Simulation summary

Task: estimate the PET-OMat-S (machine-learned potential) result for chalcopyrite AgAlSe2 (+2% axial strain in the [001] direction) (remark: without LO-TO splitting).
Answer: highest zone-center phonon frequency 340 cm⁻¹

Q: What does DFT-PBEsol give for Ge9Sn5 [R3m, #160] (remark: without LO-TO splitting)?
A: The highest zone-center phonon frequency is 260 cm⁻¹.

Task: estimate the DFT-PBEsol result for chalcopyrite ZnSiN2 (external pressure of 4.5 GPa) (remark: without LO-TO splitting).
Answer: highest zone-center phonon frequency 906 cm⁻¹

Q: What does DFT-r2SCAN give for TaCrC [P3m1, #156] ((11-20) in-plane biaxial strain of -0.75%) (remark: without LO-TO splitting)?
A: The highest zone-center phonon frequency is 675 cm⁻¹.

Task: estimate the PET-OMAD-S (machine-learned potential) result for In4BiSb2Se [I-42m, #121] ((100) in-plane biaxial strain of -1%) (remark: without LO-TO splitting).
Answer: highest zone-center phonon frequency 178 cm⁻¹

Task: estimate the DFT-PBEsol result for CuF3 [P6_322, #182] (remark: without LO-TO splitting).
Answer: highest zone-center phonon frequency 519 cm⁻¹

Task: estimate the DFT-PBEsol result for MgNaN [Ama2, #40] (remark: without LO-TO splitting).
Answer: highest zone-center phonon frequency 578 cm⁻¹

Task: estimate the DFT-r2SCAN result for CaSnSi2O7 [C2, #5] (remark: without LO-TO splitting).
Answer: highest zone-center phonon frequency 1025 cm⁻¹

Q: What does SevenNet-0 (machine-learned potential) give for CoRuAu2 [I-4m2, #119] (remark: doubtful: it relaxed to a cell whose proportions differ from the given one's by over 8%; without LO-TO splitting)?
A: The highest zone-center phonon frequency is 158 cm⁻¹.

Q: What does DFT-HSE06 give for La4Sc [R-3m, #166] (external pressure of 2 GPa) (remark: without LO-TO splitting)?
A: The highest zone-center phonon frequency is 161 cm⁻¹.

Task: estimate the DFT-PBEsol result for ordered BaGaTa0.5Nb0.5O5 [P-1, #2] (remark: without LO-TO splitting).
Answer: highest zone-center phonon frequency 872 cm⁻¹

Task: estimate the DFT-HSE06 result for Au2SnCuIn2 [P-4m2] (remark: without LO-TO splitting).
Answer: highest zone-center phonon frequency 156 cm⁻¹

Q: What does DFT-r2SCAN give for Zn2Ga2O5 [R3m] (+1.5% biaxial strain in the (10-10) plane) (remark: without LO-TO splitting)?
A: The highest zone-center phonon frequency is 694 cm⁻¹.

Q: What does SevenNet-l3i5 (machine-learned potential) give for CaRhNiSi2 [I-4m2, #119] (remark: without LO-TO splitting)?
A: The highest zone-center phonon frequency is 347 cm⁻¹.

Q: What does MACE-MPA-0+D3(BJ) (machine-learned potential) give for MgAl2S4 [R-3m] (remark: without LO-TO splitting)?
A: The highest zone-center phonon frequency is 565 cm⁻¹.

Q: What does PET-OMat-S (machine-learned potential) give for NaAg3TiS4 [P-43m, #215] (remark: without LO-TO splitting)?
A: The highest zone-center phonon frequency is 373 cm⁻¹.